Simulation summary

When Al5Ni2 (I4/mmm, tetragonal) (+2.4% strain along the [110] axis, no transverse cell relaxation) is calculated with PBE (remark: doubtful), the energy relative to the unstrained cell is 4.162 meV/atom.
We ran CHGNet 0.3.0 (machine-learned potential) on CoIn2Li4Zn (R3m, rhombohedral) ((10-10)-plane biaxial strain: +0.8%) and found that its energy relative to the unstrained cell is 0.336 meV/atom and its mean in-plane stress, positive in tension is 0.423 GPa.
We ran PET-OMat-S (machine-learned potential) on CoPb4Y2Zn4 (Pmm2, orthorhombic) ((010)-plane biaxial strain: +2%) and found that its energy relative to the unstrained cell is 4.336 meV/atom and its mean in-plane stress, positive in tension is 1.453 GPa.
When In2Ga2Se3Te (P3m1) (+3.38% shear strain between [11-20] and [1-100]) is calculated with PBE+D3(BJ), the energy relative to the unstrained cell is 2.121 meV/atom and the shear stress is 0.764 GPa.
When high quartz (O2Si) (+1.5% strain along the [1-100] axis, no transverse cell relaxation) is calculated with BKS (force field), the energy relative to the unstrained cell is 2.301 meV/atom and the uniaxial stress, positive in tension is 3.583 GPa.
We ran rigid-ion Morse (force field) on BaO9Sr2Ti3 (P-3m1, trigonal) ((0001)-plane biaxial strain: -0.5%) and found that its energy relative to the unstrained cell is 0.705 meV/atom and its mean in-plane stress, positive in tension is -1.889 GPa.
When BaO6SrZr2 (P4/mmm, tetragonal) (+3% biaxial strain parallel to (001), zero out-of-plane strain) is calculated with PET-MAD-S 1.6 (machine-learned potential), the energy relative to the unstrained cell is 29.04 meV/atom and the mean in-plane stress, positive in tension is 9.863 GPa.
When ZnSnN2 (R3m) (-1% biaxial strain in the (0001) plane) is calculated with r2SCAN, the energy relative to the unstrained cell is 3.026 meV/atom and the mean in-plane stress, positive in tension is -3.421 GPa.
When an isolated sheet of ordered MoS0.5Se1.5 (biaxial in-plane strain ε = +2.25%) is calculated with LDA, the energy relative to the unstrained cell is 14.22 meV/atom and the mean in-plane stress, positive in tension is 3.231 N/m.
We ran bond-order (force field) on Cd2SeTe (P3m1) (-2% uniaxial strain along [1-100]) and found that its energy relative to the unstrained cell is 1.470 meV/atom and its uniaxial stress, positive in tension is -0.845 GPa.
We ran PET-MAD-S 1.6 (machine-learned potential) on AlGa2N3 (P3m1, trigonal) ((10-10)-plane biaxial strain: +1.6%) and found that its energy relative to the unstrained cell is 6.964 meV/atom and its mean in-plane stress, positive in tension is 6.160 GPa.
We ran MACE-MPA-0 (machine-learned potential) on Cu7InO4 (C2/m, monoclinic) ((100)-plane biaxial strain: -1%) and found that its energy relative to the unstrained cell is 0.373 meV/atom and its mean in-plane stress, positive in tension is -0.377 GPa.
When a sheet of BiInBr6 (+4.8% biaxial strain in its plane) is calculated with LDA, the energy relative to the unstrained cell is 13.66 meV/atom and the mean in-plane stress, positive in tension is 0.824 N/m.
We ran Stillinger-Weber (force field) on Cd5ZnS6 (R3) (-1% biaxial strain in the (0001) plane) and found that its energy relative to the unstrained cell is 2.050 meV/atom and its mean in-plane stress, positive in tension is -1.375 GPa.
We ran vdW-DF-cx on Mo2O8Zr (C2/c, monoclinic) ((010)-plane biaxial strain: -3%) and found that its energy relative to the unstrained cell is 12.52 meV/atom and its mean in-plane stress, positive in tension is -4.844 GPa.
When ordered CdS0.5Te0.5 (P3m1, trigonal) ((0001)-plane biaxial strain: +1.5%) is calculated with PET-OMAD-S (machine-learned potential), the energy relative to the unstrained cell is 3.048 meV/atom and the mean in-plane stress, positive in tension is 1.107 GPa.